{"formula": "Ba5O4", "sg": "I4/m, #87", "xc": "hybrid DFT (HSE06)", "calculated band gap [eV]": 0.0}
{"formula": "KAgLaCl5", "sg": "C2/c", "xc": "hybrid DFT (HSE06)", "calculated band gap [eV]": 5.0}
{"formula": "Ba6AgAu", "sg": "R-3, #148", "xc": "DFT (r2SCAN)", "average Bader volume of Ba [Å3]": 54.2, "average Bader volume of Ag [Å3]": 57.0, "average Bader volume of Au [Å3]": 56.9}
{"formula": "Ti4C2AsTe", "sg": "P-6m2, #187", "xc": "DFT (r2SCAN)", "11 component of the elastic stiffness tensor in Voigt notation [GPa]": 278, "12 component of the elastic stiffness tensor in Voigt notation [GPa]": 105, "13 component of the elastic stiffness tensor in Voigt notation [GPa]": 106, "33 component of the elastic stiffness tensor in Voigt notation [GPa]": 291, "44 component of the elastic stiffness tensor in Voigt notation [GPa]": 133}